Computed values

compound & space group & system & method & energy relative to the unstrained cell [meV/atom] & mean in-plane stress, positive in tension [GPa] \\
\hline
Bi₂O₃ & Fd3̄m & +0.5% biaxial strain in the (111) plane & r2SCAN+D3(BJ) & 0.070 & 0.408 \\
SiO2 & P6422 & -1.6% biaxial strain in the (0001) plane & PET-MAD-S 1.6 (machine-learned potential) & 3.109 & -2.271 \\